Simulation summary

At the r²SCAN+rVV10 level, the reaction [C6H5O]* + MoO2Cl2 → Cl* + [C6H5O]MoO2Cl at a full inhibitor layer of phenol (bound by phenol → C6H5O* + H*; 1.7 per nm²), less one molecule per cell, on amorphous Si3N4 with 4.3 NH2 and 4.3 NH per nm² (1.16 nm² cell) (remark: not checked against measurements; its edge-sharing tetrahedra may be unusually reactive; one patch of a glass that a learned potential made; the slab has a lower form) shows an energy of the transition state with respect to the separated reactants of 0.66 eV, a transition-state energy relative to the adsorbed state of 2.11 eV, an energy change of reaction from isolated reactants to adsorbed products of -0.54 eV and an energy of the separated products relative to the separated reactants of 0.36 eV.

According to HSE06 on r²SCAN+rVV10 geometries, (Al, Ta):Hf₀.₅Zr₀.₅O₂, antipolar orthorhombic Pbca, Al/(all cations) = 3.12%, Ta/(all cations) = 3.12% (zero stress, one Hf₁₅Zr₁₅AlTaO₆₄ special quasirandom structure (SQS)) (remark: not checked against measurements) has a top of the occupied states relative to that of the polar Pca2_1 phase, anion-aligned of -0.09 eV and a lowest unoccupied level relative to that of the polar Pca21 phase, aligned at the anions of -0.10 eV.

According to r²SCAN+rVV10, a free-standing (111) film of 4 cation layers cut from cubic P-43m HfO2 (bare, held to its symmetry) (remark: not checked against measurements; keeps its phase only while its symmetry is held) has a mean d(M–O_3c) on the lower-E_vac face of 2.21 Å, a mean Bader partial charge of O with cation coordination number 3 at the lower-vacuum-level termination of -1.35 e, a mean d(M–O_4c) on the lower-E_vac face of 2.18 Å and a mean Bader partial charge of O with cation coordination number 4 at the lower-vacuum-level termination of -1.34 e.

According to DFT (r2SCAN), an H at an O vacancy site in amorphous In Ga oxide with In and Ga in the atomic ratio 1:1 (H attached to both Ga (1.69 Å) and In (2.03 Å), 2.53 Å from the closest O, charge state q = -1) (remark: a learned potential made the glass; this method's wavenumbers just missed their lab check) has a maximum harmonic vibrational wavenumber of H of 1584 cm^-1 and a Bader charge of the hydrogen atom of -0.49 e.

According to a collision-limit estimate on PBE0-D3(BJ), the gas-phase reaction Ni(acac)2 → Ni(acac) + acac (acac: acetylacetonato) (remark: not checked against measurements; a ground state's spin is unsure) has a log10 of the upper-bound first-order rate constant (s⁻¹) in the high-pressure limit at 200 °C of -17.9, a log10 of the upper-bound first-order rate constant (s⁻¹) in the high-pressure limit at 300 °C of -11.0 and a log10 of the upper-bound first-order rate constant (s⁻¹) in the high-pressure limit at 400 °C of -6.1.

At the HSE06+rVV10 on r²SCAN+rVV10 geometries level, a single Al adatom on suspended graphene containing a H-passivated divacancy, one H on each of its 4 edge atoms (remark: not checked against measurements) shows a barrier to cross the sheet from its landing position of 1.77 eV.

At the B2GP-PLYP-D3(BJ)//ωB97X-D3(BJ) level, the gas-phase electron-impact dissociative ionization Si(CF₃)Cl₂ + e⁻ → CF₃⁺ + SiCl₂ + 2e⁻ (remark: not checked against measurements) shows a thermodynamic threshold energy at 0 K of 10.76 eV.

According to HSE06-D3(BJ)//r²SCAN+rVV10, the reaction O-MoO2Cl* + H2O → O-MoO2(OH)* + HCl (co-reactant's ligand exchange; following O-H* + MoO2Cl2 → O-MoO2Cl* + HCl; the grafted Mo is bonded to one O and one OH of the surface) on amorphous InGaZnO₄ with an areal OH density of 6.9 groups/nm² (surface cell area 1.16 nm²) (remark: r2SCAN+rVV10 missed its lab check on barriers; a higher saddle may lie on the way; no saddle was found; one patch of a glass that a learned potential made; the barrier may be largely the molecule's release from another site) has a forward reaction barrier from the adsorbed state of 1.53 eV.

According to RPBE//r²SCAN+rVV10, the reaction CH2* → CH* + H* (decomposition of an adsorbed fragment; the group's H moves to a surface Si atom that is bonded to its site) bridging neighbouring atoms of two dimers in one row (Si and Si) on otherwise clean Si(001)-2×1 (2.36 nm² cell) (remark: not checked against measurements; a state with two lone dangling bonds may have a lower, spin-polarized form) has an E_rxn of 0.70 eV.

At the PBEsol on r²SCAN geometries level, the (111) CTB in Al₃Sc (space group Pm-3m) (stretched by 3% perpendicular to the plane, with the work term for that constant stress included) (remark: not checked against measurements) shows a fault energy per unit area of 98.1 mJ/m².

According to r²SCAN+rVV10 with PBEsol's Born charges and ε∞, BaSnO₃ in its perovskite form (stress-free, space group Pm-3m, pseudocubic axes a ≤ b ≤ c, single domain at 0 K and fixed strain) has a static dielectric constant along a of 18.3, a static dielectric constant along b of 18.3 and a static k value in the c direction of 18.3.

According to LAK + Landauer transport, the Au-rich antiphase boundary on (1 1 1) with displacement vector 1/2[1 0 0] in fluorite AuAl2 (remark: the same calculation in r2SCAN missed its lab check on pure metals' clean boundaries) has a specific resistance of 0.994 fΩ m², a mean reflection coefficient for electrons of 42.9 % and a Landauer G/A of 0.4312 ×10¹⁵ S/m².

According to r²SCAN+rVV10, the reaction S(g) → S(surface) on S adsorbed on clean Ru(0001), coverage 11.9 nm⁻² (surface unit cell of 0.76 nm²) (remark: this method missed its lab check; a rebuilt layer, which a real surface needn't reach) has a mean reaction energy between zero coverage and this coverage of -4.88 eV.

According to DFT (r2SCAN), the P–vacancy complex (P_Si–V_O) in alpha-quartz O₂Si (space group P3₂21) (total magnetic moment 0 μB for q = +1 and 1 μB for q = 0, metastable configuration at q = 0) has a mass-weighted lattice relaxation ΔQ between the +1 and 0 charge states of 5.94 amu^½ Å and a max. atomic displacement, +1/0 of 0.61 Å.

According to rev-vdW-DF2 on r²SCAN+rVV10 geometries, one zinc atom on an unsupported GaSe monolayer with one selenium vacancy on the upper side (remark: not checked against measurements; a trap on the path costs more to leave; from below, a trap on the path costs more to leave) has a permeation barrier through the sheet from the upper side, relative to the adsorption site where the atom lands of 1.16 eV and a penetration barrier from below, relative to the landing site of 1.04 eV.

At the harmonic transition-state theory on optB88-vdW//rev-vdW-DF2 level, splitting of chemisorbed SiI₂N(CH₃)₂ into adsorbed SiIN(CH₃)₂ and an iodine adatom on Si-terminated Mo₃Si(110) (remark: the same calculation in rev-vdW-DF2 missed its lab check on barriers; the saddle has no imaginary mode on a rigid slab) shows a log10 of the rate constant of the forward reaction in s⁻¹ at 200 °C of 10.6, a log10 of the rate constant of the forward reaction in s⁻¹ at 300 °C of 10.8, a log10 of the rate constant of the forward reaction in s⁻¹ at 400 °C of 11.0 and a log10 k_b (s⁻¹ per site, unit coverages) at 300 °C of 12.1.